DFT results

We ran GW (G0W0@r2SCAN) on ReK2RbO4 (space group I-4) (at 10 GPa) and found that its calculated band gap is 5.04 eV.